First-principles data

According to PET-OMat-S (machine-learned potential), Rh3ZnGa2 (P4/mmm) has a lowest optical phonon at the zone centre (negative if imaginary) of 85.70 cm⁻¹.
At the r2SCAN level, Sn2GePb5 (Pm) ((001) in-plane biaxial strain of +4.5%) shows a lowest optical phonon at the zone centre (negative if imaginary) of 18.72 cm⁻¹.
At the r2SCAN level, Ti2TaNi (P4/mmm) (at the lattice parameters of Ti2MoNi) shows a lowest optical phonon at the zone centre (negative if imaginary) of 145.0 cm⁻¹.
According to PBEsol, GeSi5 (Imm2) has a lowest optical phonon at the zone centre (negative if imaginary) of 113.6 cm⁻¹, a mean lattice thermal conductivity at 300 K of 52.23 W/(m K) and a mean lattice thermal conductivity at 300 K with a single isotope of each element of 56.87 W/(m K).
According to PBEsol, Hf3NbC2N2 (P4mm) has a lowest optical phonon at the zone centre (negative if imaginary) of 104.1 cm⁻¹.
At the PET-OMAD-S (machine-learned potential) level, vanadium aluminum carbide (R3m) shows a lowest optical phonon at the zone centre (negative if imaginary) of 189.3 cm⁻¹.
According to r2SCAN, beta-Cu2HgI4 (I-42m) (-3% uniaxial strain along [001]) has a lowest optical phonon at the zone centre (negative if imaginary) of 37.18 cm⁻¹.
At the PET-OMAD-S (machine-learned potential) level, WTiPd4 (P4/mmm) shows a lowest optical phonon at the zone centre (negative if imaginary) of 66.23 cm⁻¹.
At the r2SCAN level, Ba2TlNbO6 (I4/m) shows a lowest optical phonon at the zone centre (negative if imaginary) of 27.20 cm⁻¹, a mean electronic relative permittivity of 5.117, a long-wavelength refractive index (mean over directions) of 2.262 and a birefringence (extraordinary less ordinary index) of 0.011.
At the MACE-MPA-0 (machine-learned potential) level, PbSnSSe (P2/m) shows a lowest optical phonon at the zone centre (negative if imaginary) of -73.45 cm⁻¹.
According to PBEsol, PdSn (Pnma) has a lowest optical phonon at the zone centre (negative if imaginary) of 67.08 cm⁻¹.
At the MACE-MPA-0 (machine-learned potential) level, MoGe (P213) shows a lowest optical phonon at the zone centre (negative if imaginary) of 64.99 cm⁻¹.